the surface reaction HCO_ads → CO_ads + H_ads on single-crystal Mo(111) was studied in optB88-vdW//rev-vdW-DF2 (remark: not checked against measurements), where its reaction energy E$_{rxn}$, non-interacting separate adsorbates equals -0.56 eV.

Within DFT-HSE06, B on Si's site next to interstitial H in alpha-quartz SiO2 [P3221] (charge -1, spin 1/2, about C1 symmetry, nucleus: O with 1 B at 1.47 Å and 1 Si at 1.58 Å, 2.21 Å from the atom with the most spin) (remark: this charge is never the stable one) is found to have a net p-electron spin within the atom's projector augmented-wave sphere of 0.031 electrons.

A Pd interstitial defect in rutile (titanium(IV) oxide) was studied in r²SCAN with HSE06 band edges (remark: a lower state may be missing; less sure for a partly filled d or f shell; a charge may not be stable; the host's gap is unsure), where its transition level (3+/4+) above E$_v$ equals 1.79 eV, its transition level (3+/4+) below E$_c$ equals 1.59 eV, its triple donor level (2+/3+) above E$_v$ equals 1.97 eV and its triple donor level (2+/3+) below E$_c$ equals 1.41 eV.

Within DFT-r2SCAN, a Zn atom (bonded to 4 O; 3.28 Å from the defect) at an O vacancy (charge 0; the missing O was bonded to 4 In; nearest metals In at 2.1 Å, In at 2.2 Å, In at 2.6 Å, In at 2.7 Å and Zn at 3.3 Å) in amorphous oxide of In and Zn in the atomic ratio 5:1 (remark: such values missed their lab check; a learned potential made the glass; the structure isn't a minimum in HSE06) is found to have a ⁶⁷Zn NQCC (C_Q) of -20.5 MHz and an asymmetry parameter η of the electric field gradient tensor of 0.82.

Within r²SCAN+rVV10, one Fe atom on free-standing monolayer 1T-HfSe2 with two Se vacancies, one in each face and as close as they can be (at the transition state for passing through) (remark: the spin state depends on the k-mesh) is found to have an atomic moment of iron by Hirshfeld analysis of 2.91 μB and a total spin moment of the cell of 2 μB.

layered hexagonal (held flat) AlN with Mg on 25% of the cation sites and Ta on 12.5% of the cation sites (clamped to the wurtzite phase's (0001) plane at 0% biaxial strain, one quasi-random Al30Mg12Ta6N48 cell) was studied in r²SCAN+rVV10, where its volume/cation equals 20.01 Å³, its axial ratio c/a equals 1.388 and its mean in-plane stress (tensile positive) equals -27.0 GPa.

Si-site Cr in titanium disilicide [Fddd] (with a the shortest axis and c the longest) was studied in DFT-r2SCAN (remark: not checked against measurements; it's magnetic in only some functionals), where its relative formation energy of Cr (most stable site = 0) under extreme Ti-rich conditions, at which a native defect forms at no energy cost equals 0.00 eV, its relative formation energy of Cr (most stable site = 0) under extreme Si-rich conditions, at which a native defect forms at no energy cost equals 5.22 eV and its formation energy above that of the most favorable Cr site, for chemical potentials at the middle of their allowed range equals 2.48 eV.

Hf-site Mo in m-hafnium(IV) oxide (net spin 2 μB at charge 0 and 3 μB at charge -1) was studied in DFT-HSE06 (remark: such energies were too low in their lab check), where its E$_{em}$ for electron capture at q = 0 (vertical, if radiative) equals 0.32 eV and its vertical excitation energy from the defect level to the CBM, initial charge state -1 equals 3.06 eV.

An O atom (neighbours Ga at 1.83 Å (which has 4 O), In at 2.24 Å (6 O), In at 2.24 Å (6 O)) in amorphous In-Ga-Zn oxide (In:Ga:Zn = 2:2:1) (defect-free, quenched sample 2) was studied in DFT-r2SCAN (remark: not checked against measurements; a learned potential made the glass), where its initial-state O 1s core-level binding energy shift relative to the O average in the defect-free film equals 0.13 eV.

An O atom (bonded to 4 In; 3.14 Å from the defect) at an O vacancy holding two H (charge +2; as one H on metal and a hydroxyl; the missing O was bonded to 2 In, 1 Ga and 1 Zn; nearest metals In at 2.0 Å, In at 2.2 Å, Ga at 2.2 Å, Zn at 2.9 Å and Ga at 3.4 Å) in amorphous multicomponent oxide with In, Ga and Zn cations in a mole ratio of 3:1:2 was studied in HSE06 on r²SCAN geometries (remark: such values missed their lab check; a learned potential made the glass), where its ¹⁷O C_Q equals -1.75 MHz.

An O atom (bonded to 1 In and 2 Ga; 3.87 Å from the defect) at interstitial H (charge -1; as a hydroxyl; nearest metals In at 2.3 Å, In at 2.5 Å, Zn at 2.5 Å, In at 2.6 Å and In at 2.8 Å) in amorphous multicomponent oxide with In, Ga and Zn cations in a mole ratio of 4:2:3 was studied in DFT-r2SCAN (remark: not checked against measurements; a learned potential made the glass; metals trap two of the electrons, and in HSE06 such forms are almost never as stable as charge +1; without the cell's charged background, about 0.2 eV higher per unit of positive charge; with the core hole its sign may differ), where its initial-state O 1s core-level binding energy shift relative to the O average in the defect-free film equals 0.60 eV and its ΔE$_B$(O 1s, initial state) with respect to the same site in the defect-free cell equals 0.14 eV.

the ligand-exchange pathway from Ni(CH2CHCH2)2 + AlCl3 to Ni(CH2CHCH2)Cl + Al(CH2CHCH2)Cl2 in the gas phase was studied in transition-state theory with Eckart tunneling on PW6B95-D3(BJ)//ωB97X-D3(BJ) (remark: not checked against measurements; in ωB97M-V at 300 °C it's limited by the products' separation, so only an upper bound; a lower saddle may exist; overstated, as the saddle lies below the reactants), where its base-10 logarithm of the limiting high-pressure rate constant k$_∞$ in cm³ molecule⁻¹ s⁻¹ at 100 °C equals -22.3, its base-10 logarithm of the limiting high-pressure rate constant k$_∞$ in cm³ molecule⁻¹ s⁻¹ at 200 °C equals -19.1, its base-10 logarithm of the limiting high-pressure rate constant k$_∞$ in cm³ molecule⁻¹ s⁻¹ at 300 °C equals -17.0 and its base-10 logarithm of the limiting high-pressure rate constant k$_∞$ in cm³ molecule⁻¹ s⁻¹ at 400 °C equals -15.5.

Within ωB97M-V/SMD//B3LYP-D4, the first transition state in the aqueous cleavage of the Si-N bond of Si(NH2)3-N(CH3)SiH3 (a cluster model of SiCN) by acid hydrolysis with H3O⁺ (3 further explicit waters, etchant at 1 mol/L, associative path; at this point: Si-O forms) is found to have a bond order (Wiberg) of the Si–N linkage to the departing fragment of 0.77, an IAO charge on the central Si atom of 1.72 e, a partial charge on the leaving nitrogen from intrinsic atomic orbital analysis of -1.02 e and a Wiberg index of the developing Si···O bond of 0.17.

Within HSE06 on r²SCAN geometries, an O atom (bonded to 2 Ga and 1 Zn; 3.58 Å from the defect) at interstitial H (charge -1; as a hydroxyl; nearest metals Zn at 2.7 Å, In at 2.7 Å, Ga at 3.0 Å, Ga at 3.1 Å and In at 3.2 Å) in a-InGaZnO$_4$ at a low density of 5.24 g/cm³ (remark: such values missed their lab check; a learned potential made the glass; metals trap two of the electrons, and in HSE06 such forms are almost never as stable as charge +1; includes a lasting rearrangement of the glass) is found to have a ¹⁷O C_Q of 4.77 MHz.

Within r²SCAN+rVV10, TiO$_2$ (rutile) ((001) film strained 25% of the way to the lattice of WO2, space group I-4) (remark: not checked against measurements; its symmetry isn't settled) is found to have a strain energy with respect to the stress-free structure of 19.0 meV per formula unit, a mean in-plane stress (positive for tension) of 5.4 GPa and a biaxial strain (positive = tensile) of 1.65 %.

Within ωB97M-V/SMD//B3LYP-D4, the second transition state in the aqueous cleavage of the Si-O bond of Si(C2H5)(OH)2-OSiH3 (a cluster model of a low-k film or a silane's monolayer) by water (helped by H3PO4) (3 further explicit waters, etchant at 1 mol/L, associative path; at this point: Si-O breaks and 2 H transfers) is found to have a bond order (Wiberg) of the Si–O linkage to the departing fragment of 0.36, an IAO charge on the central Si atom of 1.77 e and a partial charge on the leaving oxygen from intrinsic atomic orbital analysis of -0.86 e.

the aqueous cleavage of the V-O bond of VO(OH)2-OVO(OH)2 (a cluster model of V2O5) by HCl (3 further explicit waters, etchant at 1 mol/L, its parts already together, a path on which the metal first binds the new group) was studied in LC-ωPBE-D3(BJ)/SMD//B3LYP-D4 (remark: this method missed its lab check; the metal has fewer neighbors than in many solids, so may react far more easily than its film; the metal may hold too few waters; ωB97M-V's barriers on metals are below measured ones; forms with a further bridge, which can be much lower, were left out), where its activation free energy at 25 °C (largest rise from the reactants or any earlier minimum) equals 54.9 kJ mol⁻¹ and its log10 of the Eyring rate constant per bond (s⁻¹) at 25 °C and 1 M preassociated etchant equals 3.2.

Within r²SCAN+rVV10//rev-vdW-DF2, the reaction Ni(tmeda)Cl2* → Ni(tmeda)Cl* + Cl* on Ni/Si-terminated NiSi(111) (tmeda: tetramethylethylenediamine) (remark: the same calculation in rev-vdW-DF2 missed its lab check; may be bound too weakly, as this method favours another spin; it probably has a faster way to split; further bonds break past the saddle) is found to have an activation energy (E$_a$) relative to the adsorbed reactant state of 0.17 eV and a transition-state energy relative to the gas-phase reactant of -2.01 eV.

Reacted WCl6 (split into Cl5W (on Rh) and Cl (on Rh)) on bare Rh(111) (coverage 1.01 per nm²) was studied in r²SCAN on r²SCAN+rVV10 geometries (remark: other products may be lower), where its work function after adsorption equals 5.58 eV.

Within ωB97M-V/C-PCM//B3LYP-D4, the aqueous cleavage of the Si-Cl bond of SiCl2(OH)-Cl by water (helped by HF) (3 further explicit waters, etchant at 1 mol/L, associative path) (remark: this method missed its lab check) is found to have a Gibbs energy change ΔG for forming the prereaction complex from the separated reactants at 25 °C of 36.3 kJ mol⁻¹, a G(TS1) − G(separated reactants) for Si–O bond formation with H transfer at 25 °C of 54.6 kJ mol⁻¹, a free energy of intermediate 1 (adduct) at 25 °C with respect to the separated reactants of 35.1 kJ mol⁻¹, a Gibbs free energy of TS2 (2 H transfers) relative to the separated reactants at 25 °C of 43.6 kJ mol⁻¹, a second-intermediate free energy referenced to the free reactants (adduct, 25 °C) of 20.7 kJ mol⁻¹ and a Gibbs free energy change from the isolated reactants to the third transition state (coupled Si-Cl cleavage and H transfer) at 25 °C of 31.8 kJ mol⁻¹.

the gas-phase reaction TiCp2(NMe2)2 → TiCp2H(NMe2) + MeN=CH2 was studied in ωB97M(2)//PBE0-D3(BJ) (remark: not checked against measurements), where its single-step barrier height in enthalpy at 298 K equals 200.0 kJ mol⁻¹.

Within r²SCAN+rVV10//rev-vdW-DF2, the formation of HBr* and Al* from AlBr* and H* on the Al-terminated Al$_3$Ti (110) facet (remark: this method puts whole depositions too far uphill) is found to have a reaction energy E$_{rxn}$, non-interacting separate adsorbates of 1.79 eV.

The As primary knock-on atom (PKA) in gallium monoarsenide [F$\bar{4}$3m] (bonded to 4 Ga, 144-atom cell at 0 K, kicked along [1 0.08 0.09], 55° from pointing at a bonded neighbour, on a line that passes 1.5 Å from the Ga atom 4.5 Å ahead, one trajectory after a recoil of 14.3 eV) was studied in PBEsol on r²SCAN geometries (remark: not checked against measurements), where its stored defect energy after relaxation equals 6.12 eV.

Within r²SCAN+rVV10, N_O at the 180° domain wall on (100) in polar orthorhombic Hf$_{0.5}$Zr$_{0.5}$O$_2$ (space group Pca2_1) (with the tetragonal pattern kept and the polar layers in register, cations ordered in planes that alternate along c, charge -1, defect at (0.25, 0.25, 0.25) of the non-polar parent's cell, 4-fold O site, one defect per 51 Å² of wall, wall moving with oxygen staying in its cation tetrahedron) (remark: not checked against measurements; depends on the cell's width) is found to have an activation energy for motion of an equal area of pristine domain wall of 0.281 eV.

the tetragonal P42/nmc phase of ZrO$_2$ with 3.12% of the O sublattice left vacant without charge compensation (clamped to the polar phase's (111) plane at +2% biaxial strain, in its own lowest orientation, Zr32O62 cell) was studied in DFT-PBEsol (remark: not checked against measurements; the tetragonal cell is distorted, and is tetragonal only on average; the atoms moved further after the cell was relaxed, which leaves some stress), where its mean optical dielectric constant equals 6.04.

the reaction C2H4* → 2 CH2* on Al-terminated γ-TiAl(110) was studied in RPBE//rev-vdW-DF2, where its transition-state energy relative to the gas-phase reactant equals 1.40 eV.

Within RPBE on rescaled rev-vdW-DF2 geometries, Ti(0001) with one Ti atom 4.5 Å below the surface replaced by B (remark: the same calculation in rev-vdW-DF2 missed its lab check on pure metals; magnetic, but relaxed without spin) is found to have a substitution energy of B for Ti (B referenced to gas-phase BH$_3$ minus 3/2 H$_2$, Ti to solid Ti) of -0.14 eV.

Within DFT-r2SCAN, Si impurity at the hcp Ru (10$\bar{1}$3)[1$\bar{2}$10] symmetric tilt GB (substituting for Ru, 2.25 solute atoms per nm²) is found to have a minimum Si-Ru internuclear distance of 2.43 Å, a Bader charge of the Si solute of 0.46 e and an increase in normal expansion over the pure, solute-free grain boundary of -0.04 Å.

Within HSE06 (partly with r²SCAN force constants) + T-matrix and Boltzmann transport, Sb-site F in cubic gallium(III) antimonide (neutral, F relaxed off the site, like an interstitial beside a vacancy, 1e20 defects/cm³, 300 K, relaxation-time approximation) (remark: the same calculation in r2SCAN missed its lab check; from a small supercell, whose images affect the defect strongly) is found to have an upper cutoff frequency for 50% of the cumulative phonon thermal conductivity of 0.86 THz and a cutoff phonon mean free path for 50% accumulation of κ$_{lat}$ of 400 nm.

An ordered monolayer of the alkyne C14H26 (R-C≡CH → RCC* + ½ H2, R = dodecyl) on pristine Co(0001) was studied in BEEF-vdW on rev-vdW-DF2 geometries (remark: this kind of calculation missed its lab check), where its grafting density giving the lowest per-molecule energy (of 3.81, 4.76 and 5.44) equals 4.76 molecules/nm².

An O atom (bonded to 1 In, 1 Ga and 2 Zn; 2.81 Å from the defect) at interstitial H (charge -1; as a hydroxyl; nearest metals In at 2.6 Å, Zn at 2.6 Å, In at 2.6 Å, In at 2.6 Å and Zn at 2.7 Å) in amorphous multicomponent oxide with In, Ga and Zn cations in a mole ratio of 2:1:1 was studied in LAK on r²SCAN geometries (remark: such values missed their lab check; a learned potential made the glass; it may ionize in a larger cell; metals trap two of the electrons, and in HSE06 such forms are almost never as stable as charge +1), where its ¹⁷O C_Q equals 1.93 MHz.

an Ca atom inserted into amorphous SiO$_2$ (charge 0, mean over cells' lowest sites) was studied in r²SCAN+rVV10 on r²SCAN geometries (remark: not checked against measurements; a learned potential made the glass), where its formation energy in the Ca-rich limit (bulk Ca reference) equals -0.76 eV and its solution energy relative to a free Ca atom equals -3.00 eV.